DFT results

a Si dangling bond (backed by two Si and one Ge) near the interface of HfO2/SiO2 on Si0.75Ge0.25(001) strained to Si, 0.4 Å into the Si0.75Ge0.25 from interface 1, the upper (001) face of Si0.75Ge0.25 against SiO2, total charge 0, reaction: Si-H → H in one of that atom's back bonds
functional: r²SCAN
remark: one path at one site in one model; only H's modes are counted; the same calculation in HSE06 missed its lab check
ΔZPE of the forward barrier for H: -0.050 eV
ZPE(TS) − ZPE(initial state), D isotope: -0.035 eV
ZPE(transition state) − ZPE(final state) for hydrogen: -0.021 eV
ZPE correction to the reverse activation energy (D): -0.015 eV
zero-point energy contribution to ΔE of reaction, with hydrogen: -0.029 eV
difference in zero-point energy between products and reactants, with deuterium: -0.020 eV

isolated slab with 8 metal-atom layers built from bulk non-polar Pbcn Hf0.5Zr0.5O2 in the (001) orientation, hkl relative to a 5.0 Å × 5.7 Å × 5.2 Å cell, alternating Hf and Zr cation planes, unpassivated
functional: r2SCAN+rVV10
remark: the same calculation in HSE06 missed its lab check; the k-mesh can miss a band edge
ionisation potential from the bulk valence band maximum averaged over the two faces: 7.49 eV

gas-phase reaction SiCl3CH2CHCH2 → CH2CHCH2Cl + SiCl2
functional: CCSD(T)//PBE0-D3(BJ)
remark: not checked against measurements
reaction enthalpy Δ_rH at T = 298 K: 307.9 kJ/mol

amorphous phase of In-Ga-Zn-O with 1:3:2 cation stoichiometry, O atom (of a hydroxyl; neighbours Zn at 2.00 Å (which has 4 O), Zn at 2.06 Å (4 O), In at 2.26 Å (5 O); H at 1.000 Å; 1.0 Å from the defect) at interstitial H (charge +1; as a hydroxyl; nearest metals Zn at 2.5 Å, In at 2.5 Å, Ga at 2.5 Å, Zn at 2.6 Å and In at 2.7 Å)
functional: r²SCAN
remark: not checked against measurements; a learned potential made the glass; without the cell's charged background, about 0.2 eV higher per unit of positive charge; with the core hole its sign may differ
ΔE_B(O 1s, initial state) with respect to the pristine-film O average: 0.78 eV
initial-state O 1s core-level binding energy shift relative to the same atom in the defect-free structure: 1.40 eV

CaNi2As2 (I4/mmm), DFT-r2SCAN optimised crystal structure
functional: r2SCAN + spin-orbit coupling
v_F (Fermi-surface average): 5.67 ×10⁵ m/s

silicon(IV) oxide (P3121), low-quartz structure
functional: r²SCAN
Bader charge of O (on the site beside 2 Si): -1.63 e
Bader charge of Si (on the site beside 4 O): 3.27 e

diamond-cubic Ge (Fd-3m), Os on Ge's site, net spin 0 μB at charge 0 and 1 μB at charge -1
functional: DD-r2SCAN
remark: one charge would lose its carrier to a band; from an extrapolated curve; such barriers missed their lab check, and real ones can be far lower
classical barrier for electron capture at charge state 0 (configuration-coordinate diagram): 0.04 eV
Marcus barrier for conduction-band electron capture by the 0 charge state: 0.04 eV
hole capture barrier E_b (classical, CCD, initial charge state q = -1): 1.56 eV
nonradiative hole capture barrier in the Marcus approximation, charge state -1 before capture: 1.53 eV

gas-phase reaction Mg(acnac)2 → Mg(acnac) + acnac, acnac: 4-methylamino-3-penten-2-onato
functional: ωB97M-V//PBE0-D3(BJ)
remark: not checked against measurements
BDE at 298 K: 500.3 kJ/mol
reaction Gibbs free energy at 298 K and 1 bar: 437 kJ/mol
reaction Gibbs free energy at 500 K and 1 bar: 393 kJ/mol
reaction Gibbs free energy at 700 K and 1 bar: 349 kJ/mol